Simulation summary

RPBE gives C11b MoSi$_2$ with As substituted on Si sites at the (103)[010] symmetric tilt grain boundary (one impurity atom per 0.99 nm²) (remark: not checked against measurements) an E$_{seg}$,min (from a substitutional site in bulk MoSi$_2$, negative if bound) of -0.05 eV.